[DFT-PBE] Cu2CoAl [P-3m1], uniaxially strained by +1.5% along [0001], zero transverse strain: density of states within about 0.4 eV of the Fermi level = 0.689 states/eV per atom, largest spin moment on one atom = 1.730 μB, energy relative to the unstrained cell = 2.023 meV/atom, uniaxial stress, positive in tension = 3.585 GPa
[DFT-PBE] cupric oxide (CuO) [P6_3/mmc], external pressure of 1.5 GPa (remark: doubtful): density of states within about 0.4 eV of the Fermi level = 0.941 states/eV per atom